- ordered Cd0.75Hg0.25O [Pmn2_1, orthorhombic], (010) surface plane, 12.7-Å-thick slab: GAM ionization potential (IP) 5.73 eV
- Al6P5Sb [C2, monoclinic], (100) surface plane, 5.9-Å-thick slab: PBEsol+D3(BJ) ionization potential (IP) 5.25 eV
- BeZnS2, slab cut parallel to the (11-20) plane, around 7 Å thick, {110} surface in the parent cubic setting, substitutional Se on the outermost S sites: PBEsol+D3(BJ) ionization potential (IP) 6.17 eV
- Pb4GeTe5 [I4, tetragonal], (100) surface plane, 15.0-Å-thick slab: HSE06 hybrid DFT ionization potential (IP) 4.97 eV
- Bi2S3 [R-3c], (0001) surface, 6.2 Å film: r2SCAN+D4 ionization potential (IP) 5.07 eV
- InGaAs2 [P-4m2], (100) surface, 6.2 Å film: r2SCAN meta-GGA ionization potential (IP) 5.07 eV
- Cd2SnGeP4 [I-4, tetragonal], (100) surface plane, 8.7-Å-thick slab: DFT (PBEsol) ionization potential (IP) 5.03 eV
- In3PAs2 [Imm2, orthorhombic], (100) surface plane, 4.3-Å-thick slab: HSE06 hybrid DFT ionization potential (IP) 5.60 eV
- Cs2TlAs [Amm2, orthorhombic], (010) surface plane, 8.4-Å-thick slab: HSE06 hybrid DFT ionization potential (IP) 2.53 eV
- ordered PbS0.25Se0.75 [C2/m, monoclinic], (010) surface plane, 4.3-Å-thick slab: SCAN ionization potential (IP) 4.95 eV
- NaAlSe2 [C2/c], (010) surface, 8.8 Å film: MS1 ionization potential (IP) 6.13 eV
- Pb3Sn2S3Se2 [I4mm, tetragonal], (110) surface plane, 11.8-Å-thick slab: GAM ionization potential (IP) 4.20 eV
- GaNbO4 [Pnc2, orthorhombic], (110) surface plane, 8.5-Å-thick slab: TASK ionization potential (IP) 8.54 eV
- Cs2SnCl2At2 [I4/mmm, tetragonal], (100) surface plane, 13.9-Å-thick slab: r2SCAN+D3(BJ)-ATM ionization potential (IP) 4.73 eV
- wurtzite InN [P63mc], (10-10) surface, 9.2 Å film: DFT (PBEsol) ionization potential (IP) 5.19 eV
- Sr2SnS3 [C2/c, monoclinic], (001) surface plane, 11.9-Å-thick slab: SG4 ionization potential (IP) 3.50 eV
- ordered Sr0.8Ca0.2S [I4/mmm, tetragonal], (100) surface plane, 6.3-Å-thick slab: DFT (PBEsol) ionization potential (IP) 3.78 eV
- RbCdIrCl6 [P312], (11-20) surface, 13.0 Å film: DFT (PBEsol) ionization potential (IP) 6.11 eV
- ThOHCl [R-3m, rhombohedral], nanosheet, number of layers: 3: TM ionization potential (IP) 7.71 eV
- BaVNiAs2 [I-4m2, tetragonal], (100) surface plane, 7.9-Å-thick slab: HSE06 hybrid DFT ionization potential (IP) 3.75 eV
- AgInSeTe [R3m, rhombohedral], (11-20) surface plane, 6.7-Å-thick slab: BEEF-vdW ionization potential (IP) 5.36 eV
- Ba3SnCl2 [Immm], (001) surface, 13.7 Å film: DFT-LDA ionization potential (IP) 1.04 eV
- NaBGeO4 [I-4, tetragonal], (100) surface plane, 9.6-Å-thick slab: mBEEF ionization potential (IP) 6.74 eV
- ordered AlP0.4Sb0.6 [R3m, rhombohedral], (11-20) surface plane, 8.3-Å-thick slab: r2SCAN meta-GGA ionization potential (IP) 5.33 eV